Computed values

Q: What does r2SCAN give for the metal atom (of those within 4 Å) whose 1s level changes most at interstitial H (charge +1) in amorphous InGaZnO4 of low density (5.53 g/cm³) (remark: such values missed their lab check, which had only other elements; a learned potential made the glass; some sites include a lasting rearrangement of the glass)?
A: The 11-site mean of the magnitude of C_Q = eQV_zz/h for In-115 where the atom in question is In is 253 MHz, the lowest absolute value of C_Q(¹¹⁵In) across 11 sites occupied by indium is 163 MHz, the highest absolute value of C_Q(¹¹⁵In) across 11 sites occupied by indium is 328 MHz, the variability (1 SD) in the magnitude of the ¹¹⁵In QCC (C_Q) across 11 In-occupied sites is 47 MHz, the mean abs(C_Q) of ¹¹⁵In bonded to 5 O (7 sites) is 272 MHz and the mean abs(C_Q) of ¹¹⁵In bonded to 6 O (4 sites) is 220 MHz.